Computed values

ordered Si0.5Ge0.25Sn0.25 [Fmm2], -1.5% axial strain in the [010] direction by DFT (PBEsol) → S-wave velocity of the polycrystalline material 2.776 km/s, θD from the mean sound velocity 315.2 K
rock-salt YSe [Fm-3m] by DFT (PBE) → second-order elastic constant C44 13.55 GPa, polycrystalline Poisson's ratio ν (Hill average) 0.323, polycrystalline longitudinal sound velocity 4.577 km/s, S-wave velocity of the polycrystalline material 2.338 km/s, θD from the mean sound velocity 270.5 K